RPA@r2SCAN predicts that ScVN2 in R-3m has an E_form of -1.56 eV per atom. MACE-MPA-0 (machine-learned potential) gives tetragonal Li₂TlBiO₄ in I4̄2m, #121 a c44 of 23.75 GPa, a VRH Poisson's ratio of 0.388, a polycrystalline longitudinal elastic wave velocity vl of 3.052 km/s, a S-wave velocity of the polycrystalline material of 1.307 km/s and a ΘD (elastic) of 181.9 K. SevenNet-0 (machine-learned potential) gives tetragonal BiSO in I4/mmm, #139 a bulk modulus K of 84 GPa. r2SCAN+SOC gives stannite CuZn2GaSe4 in I-42m (remark: doubtful: it includes the strain energy of another functional's geometry) an E_form of -0.71 eV per atom. DD-r2SCANH predicts that monoclinic Y₂H₂SeS₃ in Pm, #6 (-1.5% uniaxial deformation along [010]) has a calculated band gap of 3.48 eV. SCAN gives tetragonal ordered SrS₀.₂₅Se₀.₇₅ in P4/mmm, #123 a harmonic mean of the directional hole effective masses of 0.492 mₑ. PBEsol+U gives orthorhombic ZrSnO₄ in Cmmm, #65 a calculated band gap of 1.96 eV. HSE06+D3(BJ) gives trigonal ordered Hf₀.₅Zr₀.₅S₁.₅Te₀.₅ in P3m1, #156 a bulk modulus K of 41 GPa. rVV10 predicts that monoclinic C₂F₄ in P2₁/c, #14 (P = 4 GPa) has a lowest q = 0 optical phonon frequency ν_opt (minus sign if imaginary) of 82.61 cm⁻¹. DFT-HSE06 gives orthorhombic Ba₂Bi₂O₅ in Ima2, #46 a calculated lowest direct band-gap energy E_dir of 2.836 eV. DFT-PBEsol predicts that ZrTiPd in P4/nmm (+0.8% biaxial strain in the (001) plane) has a volume per atom of 17.6 Å^3/atom. DFT-PBEsol predicts that orthorhombic Nb₃TiCN₂ in Immm, #71 (remark: without LO-TO splitting) has a maximum zone-center phonon frequency (no LO-TO splitting) of 735 cm⁻¹. optB88-vdW predicts that α-SnSe in Pnma, #62 (+4.5% shear, axes [010] and [100]) has a lowest q = 0 optical phonon frequency ν_opt (minus sign if imaginary) of 27.51 cm⁻¹. HSE03+SOC predicts that hexagonal LaPtP in P6̄m2, #187 has an electronic density of states near the Fermi level (within about 0.2 eV) of 0.319 states/eV per atom and a mean Fermi velocity ⟨vF⟩ of 3.653 10⁵ m/s. DFT-r2SCAN predicts that SrCaMg4Si2Sn2 in Amm2 (remark: without LO-TO splitting) has a maximum zone-center phonon frequency (no LO-TO splitting) of 322 cm⁻¹. DFT-r2SCAN gives hexagonal ordered Hf₂In₀.₅Ga₀.₅N in P6̄m2, #187 a volume per atom of 16.1 Å^3/atom.